Calculated properties

## WGeSi [C2/m, No. 12], As on the Ge site, site fraction 1/12
GGA-PBE results
remark: doubtful: it includes the strain energy of another functional's geometry
substitution energy: 0.29 eV